r²SCAN gives the (11-20) surface of AgCu3Ni2Sn2 in R-3m (10.7 Å film) a surface energy of 1.07 J/m^2.